{"compound": "mercuric sulfate", "space_group": "Cmcm", "expt.": "HgSO4 (orthorhombic, Pmn21): density 6.47 g/cm³ (298 K)", "method": "r²SCAN+rVV10", "density [g/cm3]": 6.16, "ΔE vs. competing phases [meV atom⁻¹]": 29, "crystal binding energy relative to isolated atoms [eV/atom]": 3.70}
{"compound": "RhBe", "space_group": "Pm-3m", "expt.": "density 9.036 g/cm³ (X-ray density)", "method": "PBE", "density [g/cm3]": 8.65, "ΔE vs. competing phases [meV atom⁻¹]": -220, "crystal binding energy relative to isolated atoms [eV/atom]": 5.33, "total DOS at the Fermi energy [per eV per atom]": 0.70}
{"compound": "chromium disilicide", "space_group": "I4/mmm", "expt.": "CrSi2 (C40, P6222): density 4910 kg/m³", "method": "PBE", "density [g/cm3]": 5.02, "crystal binding energy relative to isolated atoms [eV/atom]": 4.78, "total DOS at the Fermi energy [per eV per atom]": 0.09}
{"compound": "Zn3TeSe2", "space_group": "P3m1", "method": "r²SCAN+rVV10", "density [g/cm3]": 5.49, "ΔE vs. competing phases [meV atom⁻¹]": 27, "crystal binding energy relative to isolated atoms [eV/atom]": 2.86}
{"compound": "K2PtBr4", "space_group": "P4/mmm", "method": "r²SCAN+rVV10", "density [g/cm3]": 4.33, "ΔE vs. competing phases [meV atom⁻¹]": 36, "crystal binding energy relative to isolated atoms [eV/atom]": 3.25}
{"compound": "B2SeS", "space_group": "P3m1", "method": "rev-vdW-DF2", "density [g/cm3]": 3.67, "ΔE vs. competing phases [meV atom⁻¹]": 41}
{"compound": "PtIrBa2", "space_group": "P-3m1", "method": "r2SCAN", "density [g/cm3]": 9.03, "crystal binding energy relative to isolated atoms [eV/atom]": 4.72, "total DOS at the Fermi energy [per eV per atom]": 0.581}
{"compound": "TaAgBa3O6", "space_group": "R-3c", "method": "r2SCAN", "density [g/cm3]": 7.16, "crystal binding energy relative to isolated atoms [eV/atom]": 5.84}
{"compound": "CdP2H6I2", "space_group": "P21/c", "method": "r²SCAN+rVV10", "density [g/cm3]": 3.34, "ΔE vs. competing phases [meV atom⁻¹]": -21, "crystal binding energy relative to isolated atoms [eV/atom]": 2.54}
{"compound": "cubic Na3SbSe4", "space_group": "I-43m", "method": "r²SCAN+rVV10", "density [g/cm3]": 4.11, "ΔE vs. competing phases [meV atom⁻¹]": -3, "crystal binding energy relative to isolated atoms [eV/atom]": 3.00}
{"compound": "cesium silver indium chloride double perovskite", "space_group": "Fm-3m", "method": "r²SCAN+rVV10", "density [g/cm3]": 4.11, "ΔE vs. competing phases [meV atom⁻¹]": -20, "crystal binding energy relative to isolated atoms [eV/atom]": 3.28}
{"compound": "HgNiPrH2", "space_group": "P6_3/mmc", "method": "r2SCAN", "density [g/cm3]": 9.31, "ΔE vs. competing phases [meV atom⁻¹]": 50, "total DOS at the Fermi energy [per eV per atom]": 0.51}
{"compound": "ZnNi2Ge2", "space_group": "P-3m1", "method": "r2SCAN", "density [g/cm3]": 7.95, "ΔE vs. competing phases [meV atom⁻¹]": 26, "crystal binding energy relative to isolated atoms [eV/atom]": 3.91, "total DOS at the Fermi energy [per eV per atom]": 0.23}
{"compound": "LiZnTa4O12", "space_group": "Cmmm", "method": "r2SCAN", "density [g/cm3]": 7.92, "ΔE vs. competing phases [meV atom⁻¹]": 80, "crystal binding energy relative to isolated atoms [eV/atom]": 6.57, "total DOS at the Fermi energy [per eV per atom]": 0.42}
{"compound": "ZnBaCl4", "space_group": "Pnna", "method": "r2SCAN", "density [g/cm3]": 3.31, "ΔE vs. competing phases [meV atom⁻¹]": -11, "crystal binding energy relative to isolated atoms [eV/atom]": 3.63}
{"compound": "CuLa", "space_group": "Pm-3m", "method": "r2SCAN", "density [g/cm3]": 6.93, "crystal binding energy relative to isolated atoms [eV/atom]": 4.02, "total DOS at the Fermi energy [per eV per atom]": 0.676}